First-principles data

single Mo adatom on the Cu(100) surface alloy with 25 at.% Ta in the outermost layer
functional: PBEsol
remark: the same calculation in r2SCAN+rVV10 missed its lab check on metal adatoms; the adatom is metastable, as it's lower once it enters or rearranges the surface; the adatom is partly embedded, or the surface buckles under it; the added element's arrangement is assumed
atomic adsorption energy with respect to the isolated atom (negative means binding): -5.708 eV